DFT results

Compound & Space group & Method & Result \\
\hline
HfSbZr & #129 & r2SCAN & per-atom electron population of the occupied Hf(5d) states 3.3; barycentre of the filled part of the Hf 5d band referenced to the Fermi energy -1.90 eV; per-atom electron population of the occupied Zr(4d) states 3.2; barycentre of the filled part of the Zr 4d band referenced to the Fermi energy -2.08 eV; per-atom electron population of the occupied Sb(5s) states 1.4; barycentre of the filled part of the Sb 5s band referenced to the Fermi energy -10.56 eV \\
Br6LiRb2V & #12 & r²SCAN+U+rVV10 & per-atom electron population of the occupied Rb(4p) states 6.0; band center ε_4p − E_VBM of occupied Rb states -9.59 eV; per-atom electron population of the occupied V(3d) states 3.5; band center ε_3d − E_VBM of occupied V states -1.58 eV; per-atom electron population of the occupied Br(4p) states 5.6; band center ε_4p − E_VBM of occupied Br states -1.71 eV \\
CdH2IN & #51 & r²SCAN+rVV10 & per-atom electron population of the occupied Cd(4d) states 10; band center ε_4d − E_VBM of occupied Cd states -7.55 eV; per-atom electron population of the occupied N(2p) states 4.5; band center ε_2p − E_VBM of occupied N states -4.23 eV; per-atom electron population of the occupied H(1s) states 0.4; band center ε_1s − E_VBM of occupied H states -6.34 eV \\
Sc10As3Se3 & P-62m & r2SCAN & per-atom electron population of the occupied Sc(3d) states 2.1; barycentre of the filled part of the Sc 3d band referenced to the Fermi energy -1.95 eV; per-atom electron population of the occupied As(4s) states 1.6; barycentre of the filled part of the As 4s band referenced to the Fermi energy -11.89 eV; per-atom electron population of the occupied As(4p) states 4.0; barycentre of the filled part of the As 4p band referenced to the Fermi energy -3.79 eV \\
P2SSc3 & #164 & r2SCAN & per-atom electron population of the occupied Sc(3d) states 1.8; barycentre of the filled part of the Sc 3d band referenced to the Fermi energy -3.45 eV; per-atom electron population of the occupied P(3p) states 4.1; barycentre of the filled part of the P 3p band referenced to the Fermi energy -3.36 eV; per-atom electron population of the occupied S(3p) states 4.8; barycentre of the filled part of the S 3p band referenced to the Fermi energy -5.13 eV \\
S6Sr2Tl2U & #12 & r²SCAN+rVV10 & per-atom electron population of the occupied Tl(6s) states 1.9; band center ε_6s − E_VBM of occupied Tl states -3.58 eV; per-atom electron population of the occupied Tl(6p) states 0.9; per-atom electron population of the occupied U(6d) states 3.0; per-atom electron population of the occupied U(5f) states 2.7; band center ε_5f − E_VBM of occupied U states -0.97 eV \\
C15H13N3 & #4 & r²SCAN+rVV10 & per-atom electron population of the occupied C(2p) states 2.9; band center ε_2p − E_VBM of occupied C states -4.55 eV; per-atom electron population of the occupied H(1s) states 0.7; band center ε_1s − E_VBM of occupied H states -5.60 eV; per-atom electron population of the occupied N(2p) states 3.1; band center ε_2p − E_VBM of occupied N states -4.40 eV \\
Ag2BaCs2I6 & #12 & r²SCAN+rVV10 & per-atom electron population of the occupied I(5p) states 5.7; band center ε_5p − E_VBM of occupied I states -1.44 eV \\
BrIrLa2 & #166 & r²SCAN+rVV10 & per-atom electron population of the occupied La(5d) states 2.0; barycentre of the filled part of the La 5d band referenced to the Fermi energy -2.59 eV; per-atom electron population of the occupied La(4f) states 0.2; barycentre of the filled part of the La 4f band referenced to the Fermi energy -2.60 eV; per-atom electron population of the occupied Ir(5d) states 8.0; barycentre of the filled part of the Ir 5d band referenced to the Fermi energy -2.86 eV \\
CoGaIrZr & #216 & r2SCAN & per-atom electron population of the occupied Zr(4d) states 3.1; barycentre of the filled part of the Zr 4d band referenced to the Fermi energy -3.07 eV; per-atom electron population of the occupied Co(3d) states 7.8; barycentre of the filled part of the Co 3d band referenced to the Fermi energy -2.15 eV; per-atom electron population of the occupied Ir(5d) states 8.0; barycentre of the filled part of the Ir 5d band referenced to the Fermi energy -3.18 eV \\
Cs3F9NpRb2 & #164 & r²SCAN+U & per-atom electron population of the occupied Np(5f) states 3.7; band center ε_5f − E_VBM of occupied Np states -0.81 eV; per-atom electron population of the occupied F(2p) states 5.7; band center ε_2p − E_VBM of occupied F states -2.83 eV \\
C12H8CuIN4 & #2 & r²SCAN+rVV10 & per-atom electron population of the occupied H(1s) states 0.6; band center ε_1s − E_VBM of occupied H states -7.33 eV; per-atom electron population of the occupied I(5p) states 5.6; band center ε_5p − E_VBM of occupied I states -2.33 eV \\
Ga4Ni3Y & #123 & r2SCAN & per-atom electron population of the occupied Y(4d) states 2.1; barycentre of the filled part of the Y 4d band referenced to the Fermi energy -2.52 eV; per-atom electron population of the occupied Ni(3d) states 8.9; barycentre of the filled part of the Ni 3d band referenced to the Fermi energy -2.03 eV; per-atom electron population of the occupied Ga(4s) states 1.1; barycentre of the filled part of the Ga 4s band referenced to the Fermi energy -6.77 eV \\
K2MgPb & #63 & r2SCAN & per-atom electron population of the occupied K(3p) states 6.0; band center ε_3p − E_VBM of occupied K states -15.31 eV; per-atom electron population of the occupied Pb(6s) states 1.8; band center ε_6s − E_VBM of occupied Pb states -8.03 eV; per-atom electron population of the occupied Pb(6p) states 4.0; band center ε_6p − E_VBM of occupied Pb states -0.90 eV \\
As4Rh6Sr & #187 & r2SCAN & per-atom electron population of the occupied Rh(4d) states 8.3; barycentre of the filled part of the Rh 4d band referenced to the Fermi energy -2.89 eV; per-atom electron population of the occupied As(4s) states 1.6; barycentre of the filled part of the As 4s band referenced to the Fermi energy -12.36 eV; per-atom electron population of the occupied As(4p) states 3.5; barycentre of the filled part of the As 4p band referenced to the Fermi energy -4.92 eV \\
As4Ca2Pt3Rh & #115 & r2SCAN & per-atom electron population of the occupied Rh(4d) states 8.4; barycentre of the filled part of the Rh 4d band referenced to the Fermi energy -2.51 eV; per-atom electron population of the occupied Pt(5d) states 8.9; barycentre of the filled part of the Pt 5d band referenced to the Fermi energy -3.97 eV; per-atom electron population of the occupied As(4s) states 1.7; barycentre of the filled part of the As 4s band referenced to the Fermi energy -11.82 eV \\
ordered Cs0.75Na0.25Pb & #63 & r2SCAN & per-atom electron population of the occupied Cs(5p) states 6.0; band center ε_5p − E_VBM of occupied Cs states -10.20 eV; per-atom electron population of the occupied Pb(6s) states 1.7; band center ε_6s − E_VBM of occupied Pb states -7.75 eV; per-atom electron population of the occupied Pb(6p) states 2.9; band center ε_6p − E_VBM of occupied Pb states -1.22 eV \\
Al9Ni3Sr2 & #15 & r2SCAN & per-atom electron population of the occupied Ni(3d) states 8.9; barycentre of the filled part of the Ni 3d band referenced to the Fermi energy -2.19 eV; per-atom electron population of the occupied Al(3p) states 2.3; barycentre of the filled part of the Al 3p band referenced to the Fermi energy -3.22 eV \\
Al5Zn3 & #123 & r2SCAN & per-atom electron population of the occupied Zn(3d) states 10; barycentre of the filled part of the Zn 3d band referenced to the Fermi energy -7.98 eV; per-atom electron population of the occupied Al(3p) states 2.2; barycentre of the filled part of the Al 3p band referenced to the Fermi energy -4.57 eV \\
Cu2Ga4Sc3 & #12 & r2SCAN & per-atom electron population of the occupied Ga(4p) states 2.6; barycentre of the filled part of the Ga 4p band referenced to the Fermi energy -2.99 eV \\
AuGeY2 & #11 & r2SCAN & per-atom electron population of the occupied Y(4d) states 2.0; barycentre of the filled part of the Y 4d band referenced to the Fermi energy -2.42 eV; per-atom electron population of the occupied Au(5d) states 9.5; barycentre of the filled part of the Au 5d band referenced to the Fermi energy -5.32 eV; per-atom electron population of the occupied Ge(4s) states 1.4; barycentre of the filled part of the Ge 4s band referenced to the Fermi energy -8.58 eV \\
Cs2F5Ni & #123 & r²SCAN+U & per-atom electron population of the occupied Cs(5p) states 6.0; band center ε_5p − E_VBM of occupied Cs states -5.13 eV; per-atom electron population of the occupied Ni(3d) states 7.9; band center ε_3d − E_VBM of occupied Ni states -2.72 eV; per-atom electron population of the occupied F(2p) states 5.7; band center ε_2p − E_VBM of occupied F states -2.02 eV \\
ordered ZnSe0.25S0.75 & #160 & r2SCAN & per-atom electron population of the occupied Zn(3d) states 10; band center ε_3d − E_VBM of occupied Zn states -6.50 eV; per-atom electron population of the occupied Se(4p) states 5.2; band center ε_4p − E_VBM of occupied Se states -2.48 eV; per-atom electron population of the occupied S(3p) states 5.2; band center ε_3p − E_VBM of occupied S states -3.02 eV \\
Ba5In5Sn & P-6m2 & r2SCAN & per-atom electron population of the occupied Ba(5p) states 6.0; barycentre of the filled part of the Ba 5p band referenced to the Fermi energy -14.25 eV; per-atom electron population of the occupied In(5s) states 1.3; barycentre of the filled part of the In 5s band referenced to the Fermi energy -5.21 eV; per-atom electron population of the occupied In(5p) states 2.6; barycentre of the filled part of the In 5p band referenced to the Fermi energy -2.14 eV \\